Formula & Case & Functional & Remark & Result \\
\hline
bare Pd(111) & C atom (in C5MoO5; bonded to O and Mo, and to Pd of the surface; one of 3 alike) of reacted Mo(CO)6 (split into C5MoO5 (on Pd) and CO (on Pd)), coverage 0.95 per nm² & r2SCAN on r2SCAN+rVV10 geometries & other products may be lower & ground-state Bader charge of C 0.78 e; Bader charge of C with the core hole (hole charge included) 0.11 e; core-hole-induced increase in the adsorbate's Bader electron count (overestimates CT) 0.95 \\
4H-SiC(000-1), with one H on each top C atom & surface C atom (bonded to 3 Si, and to O of the adsorbate; level with the adsorbate-free surface's top heavy atom) beside reacted O2 (turned into HO2 (with H from the slab, on C)), coverage 1.02 per nm² & r2SCAN on r2SCAN+rVV10 geometries & other products may be lower & ground-state Bader charge of C -1.46 e; Bader charge of C with the core hole (hole charge included) -1.42 e \\
adsorbate-free (100) surface of Si$_{0.5}$Ge$_{0.5}$ with p(2×2)-ordered tilted dimers & C atom (bonded to H and 2 C; C-C 1.38 to 1.43 Å) of intact adsorbed Ru(EtCp)2, surface coverage 0.82 nm⁻² & r2SCAN on r2SCAN+rVV10 geometries & one random arrangement of the alloy; partly dissociated, with a bond stretched by over 18% & ground-state Bader charge of C 0.01 e \\
hydroxylated monoclinic HfO2(-111), with 2.3 terminal OH and 2.3 bridging OH per nm² & C atom (in C9H23HfN3; bonded to 3 H and C; one of 3 alike) of the adsorbed product of the step O-Hf(NEtMe)3* + O → O-Hf(NEtMe)2(NMeCHMe)* + OH (earlier: Hf(NEtMe)4 binds at O-H and loses NEtMe as HNEtMe), coverage 0.76 per nm² & r2SCAN on r2SCAN+rVV10 geometries & the product may have lower forms & ground-state Bader charge of C 0.03 e; Bader charge of C with the core hole (hole charge included) -1.08 e; core-hole-induced increase in the adsorbate's Bader electron count (overestimates CT) 0.13; difference between the highest and lowest initial-state C 1s shifts of like atoms 0.11 eV \\
AlN(0001) with 3/4 ML of F (1 ML = one per top-layer Al atom) & C atom (in C2H5Zn; bonded to 3 H and C) of reacted ZnEt2 (split into C2H5Zn (on F) and C2H5 (on Al)), surface coverage 1.00 nm⁻² & r2SCAN on r2SCAN+rVV10 geometries & the slab has an unscreened polarization field; other products may be lower & ground-state Bader charge of C 0.03 e; Bader charge of C with the core hole (hole charge included) -1.08 e; core-hole-induced increase in the adsorbate's Bader electron count (overestimates CT) 0.11 \\
wurtzite ZnO(10$\bar{1}$0) fluorinated to 11.9 F/nm² & C atom (bonded to 3 H and C; one of 2 alike) of intact adsorbed acetylacetone (enol), surface coverage 0.75 nm⁻² & r2SCAN on r2SCAN+rVV10 geometries & the surface is metastable, as it has a lower form; at best metastable, as a reacted form is lower; a bond of the surface opens & ground-state Bader charge of C 0.00 e; Bader charge of C with the core hole (hole charge included) -1.15 e; core-hole-induced increase in the adsorbate's Bader electron count (overestimates CT) 0.10; difference between the highest and lowest initial-state C 1s shifts of like atoms 0.31 eV \\
chlorinated α-Al$_{2}$O$_{3}$(0001) (5.1 terminal Cl/nm², 5.1 bridging OH/nm²) & C atom (in C4H13N2Si; bonded to 3 H and N; C-N 1.45 Å; one of 2 alike) of the adsorbed product of the step O-H* + SiH(NMe2)3 → O-SiH(NMe2)2* + HNMe2, surface coverage 0.73 nm⁻² & r2SCAN on r2SCAN+rVV10 geometries & the product may have lower forms & ground-state Bader charge of C 0.37 e; Bader charge of C with the core hole (hole charge included) -0.76 e; core-hole-induced increase in the adsorbate's Bader electron count (overestimates CT) 0.12; difference between the highest and lowest initial-state C 1s shifts of like atoms 0.08 eV \\
clean Ir(111) & C atom (in C4H12N2Si; bonded to 3 H and N; one of 4 alike) of reacted SiH2(NMe2)2 (split into C4H12N2Si (on Ir) and 2 × H (on Ir)), surface coverage 0.98 nm⁻² & r2SCAN on r2SCAN+rVV10 geometries & other products may be lower; the hole is probably overscreened in this small cell; a charge-transfer final state, so the main line may lie higher & Bader charge of C with the core hole (hole charge included) -0.78 e; core-hole-induced increase in the adsorbate's Bader electron count (overestimates CT) 0.56 \\
Ru(0001) with 1 ML of H in fcc sites & C atom (in C8H21HfO4; bonded to 2 H, O and C; C-O 1.41 Å, C-C 1.52 Å; one of 3 alike) of reacted Hf(OEt)4 (turned into C8H21HfO4 (with H from the slab, on Ru)), surface coverage 0.63 nm⁻² & r2SCAN on r2SCAN+rVV10 geometries & other products may be lower & ground-state Bader charge of C 0.57 e; Bader charge of C with the core hole (hole charge included) -0.52 e; core-hole-induced increase in the adsorbate's Bader electron count (overestimates CT) 0.31; difference between the highest and lowest initial-state C 1s shifts of like atoms 0.24 eV \\
β-Si3N4(0001) with 6.0 NH2 and 6.0 NH per nm² & C atom (in a molecule with no bond to the surface; bonded to 2 H, N and C; one of 4 alike) of intact adsorbed Zr(NEtMe)4, coverage 0.67 per nm² & r2SCAN on r2SCAN+rVV10 geometries & - & ground-state Bader charge of C 0.38 e; Bader charge of C with the core hole (hole charge included) -0.74 e; core-hole-induced increase in the adsorbate's Bader electron count (overestimates CT) 0.05; difference between the highest and lowest initial-state C 1s shifts of like atoms 0.16 eV \\
clean Al(111) & C atom (in CO; bonded to O, and to Al of the surface) of the adsorbed product of the step Co(C5H5)(CO)* → Co(C5H5)* + CO* (earlier: CoCp(CO)2 dissociates at its bond to CO), surface coverage 0.91 nm⁻² & r2SCAN on r2SCAN+rVV10 geometries & the product may have lower forms & ground-state Bader charge of C 0.63 e; Bader charge of C with the core hole (hole charge included) -0.04 e; core-hole-induced increase in the adsorbate's Bader electron count (overestimates CT) 1.10 \\
pristine (0001) facet of hexagonal-phase La$_{2}$O$_{3}$ & C atom (bonded to H and 2 C, and to La of the surface; one of 2 alike) of intact adsorbed aniline, surface coverage 0.83 nm⁻² & r2SCAN on r2SCAN+rVV10 geometries & a little less sure, as it converged slowly & Bader charge of C with the core hole (hole charge included) -1.26 e; core-hole-induced increase in the adsorbate's Bader electron count (overestimates CT) 0.15 \\
hydroxylated β-Ga2O3(010), with 5.8 terminal OH and 5.8 bridging OH per nm² & C atom (in C2H3O2; bonded to 3 H and C) of the adsorbed product of the step OH* + AcOH → OAc* + H2O, coverage 0.73 per nm² & r2SCAN on r2SCAN+rVV10 geometries & the product may have lower forms & ground-state Bader charge of C 0.01 e; Bader charge of C with the core hole (hole charge included) -1.14 e; core-hole-induced increase in the adsorbate's Bader electron count (overestimates CT) 0.12 \\
α-cristobalite SiO2(101) with 2.4 OSiMe3 and 2.4 OH per nm² & C atom (in a molecule with no bond to the surface; bonded to 2 H and 2 C; one of 2 alike) of intact adsorbed 3-hexyne, coverage 0.61 per nm² & r2SCAN on r2SCAN+rVV10 geometries & one of several forms of this termination; at best metastable, as a reacted form is lower & ground-state Bader charge of C 0.16 e; Bader charge of C with the core hole (hole charge included) -1.10 e; core-hole-induced increase in the adsorbate's Bader electron count (overestimates CT) 0.08 \\
bare Cu(111) & C atom (bonded to H, 2 C and Ru; one of 2 alike) of intact adsorbed tricarbonyl(1,3-cyclohexadiene)ruthenium, coverage 1.14 per nm² & r2SCAN on r2SCAN+rVV10 geometries & partly dissociated, with a bond stretched by over 18%; at best metastable, as a reacted form is lower & ground-state Bader charge of C -0.08 e; Bader charge of C with the core hole (hole charge included) -1.18 e; core-hole-induced increase in the adsorbate's Bader electron count (overestimates CT) 0.85; difference between the highest and lowest initial-state C 1s shifts of like atoms 0.08 eV \\
clean Rh(111) & C atom (bonded to O and 3 C) of intact adsorbed tBuOH, surface coverage 1.01 nm⁻² & r2SCAN on r2SCAN+rVV10 geometries & - & ground-state Bader charge of C 0.44 e; Bader charge of C with the core hole (hole charge included) -0.61 e; core-hole-induced increase in the adsorbate's Bader electron count (overestimates CT) 0.39 \\